DFT results

| formula | space group | case | functional | remark | result |
|---|---|---|---|---|---|
| IrSi | Pnma | Zr migration by the vacancy mechanism, on Ir's site, paired with a vacancy of Ir, axes b < a < c | RPBE on r2SCAN geometries | not checked against measurements; activation energies built on it missed their lab check | energy barrier for migration parallel to [010] 2.29 eV; upper-bound activation energy for migration in three dimensions 2.95 eV; E_saddle,max (solute hops) − E_min (solute–vacancy pair) 2.29 eV |
| diffusion of the pair of substitutional B and a vacancy on Si sites in bulk fluorite CoSi2 | - | - | DFT (r2SCAN) | not checked against measurements | migration energy barrier 1.41 eV |
| molybdenum phosphide (MoP) | P-6m2 | Bi diffusion via vacancies, substitutional on the P site, paired with V_P | optB86b-vdW on r2SCAN geometries | not checked against measurements; activation energies built on it missed their lab check | barrier to migration parallel to the (001) plane 2.52 eV; upper-bound activation energy for migration in three dimensions 3.66 eV; E_saddle,max (solute hops) − E_min (solute–vacancy pair) 2.52 eV |
| pentatitanium trisilicide (Ti5Si3) | P6_3/mcm | In_i migration | optB86b-vdW on r2SCAN geometries | not checked against measurements; a structure wasn't relaxed in its final electronic state | energy barrier for migration parallel to [001] 2.24 eV; upper-bound activation energy for migration in three dimensions 5.10 eV; solution energy at the highest saddle point, relative to bulk In 3.89 eV; true interstitial energy above the ground-state configuration on a host lattice site 0.98 eV; Em for the direct interstitial mechanism, solute never residing on a host site 1.26 eV |